{"compound": "AlN in the NaCl (B1) structure containing 8.33% zinc and 8.33% germanium on the metal sites", "system": "fully relaxed Al40Zn4Ge4N48 supercell, one special quasi-random structure", "method": "DFT (PBEsol)", "remark": "not checked against measurements", "cell length a [angstrom]": 4.080}
{"compound": "zinc blende Zn0.67Mg0.33O with Sr on 16.7% of the cation sites", "system": "stress-free, one quasi-random Zn24Mg16Sr8O48 cell", "method": "DFT-LDA", "remark": "not checked against measurements", "cell length a [angstrom]": 4.632}
{"compound": "Ba-deficient perovskite BaZrO3 with 1 Ba-site vacancy and 2 Ba-site Y per 8 f.u.", "system": "most favourable arrangement found, vanishing stress tensor, Pmm2, pseudocubic setting with a ≤ b ≤ c", "method": "DFT-LDA", "remark": "not checked against measurements", "a-axis length [angstrom]": 4.077, "b lattice parameter [angstrom]": 4.081, "c-axis length [angstrom]": 4.098, "formula unit volume Vfu [Å3]": 68.17, "mean octahedron–anion–octahedron bond angle [°]": 158.8}
{"compound": "zinc-blende-phase Zn0.67Mg0.33O alloyed with Se on 8.33% of the anion sublattice", "system": "fully relaxed Zn32Mg16O44Se4 supercell, one special quasi-random structure", "method": "r2SCAN+rVV10", "remark": "not checked against measurements", "cell length a [angstrom]": 4.627}